First-principles data

According to rev-vdW-DF2, the band of the bend of OH bonded to Si and Zn (one mode per cell) at the reacting site after the step Zn-O-H* + Hf(NMe2)4 → Zn-O-Hf(NMe2)3* + HNMe2 (earlier: ZnMe2 binds at O-H and loses Me as CH4, then H2O replaces the grafted group's Me with OH, releasing CH4) on (101)-oriented alpha-cristobalite SiO2 with 4.9 Q3 Si-OH surface sites per nm² (slab model with a cell area of 1.6 nm²) (remark: not checked against measurements; the product may have lower forms) has a surface-normal component of the infrared intensity per cell of 34 km/mol.
At the PBEsol level, the band of the rock of GeH3 bonded to Ge (2 modes per cell) at the reacting site after the step GeH4(g) → GeH3* + H* (at neighbouring atoms of two dimers in one row (bare Si and bare Ge)) on clean Si(001)-(2×1) surface (slab model with a cell area of 2.4 nm²) (remark: not checked against measurements; the product may have lower forms) shows a surface-normal component of the infrared intensity per cell of 0.4 km/mol.